DFT results

Formula	Symmetry	Theory	Volume [Å³/atom]
Zn<sub>2</sub>GePbAs<sub>4</sub>	I-42m	MACE-MPA-0 (machine-learned potential)	25.4
Y<sub>4</sub>Te<sub>3</sub>S<sub>4</sub>	C2/m	DFT (PBEsol)	26.6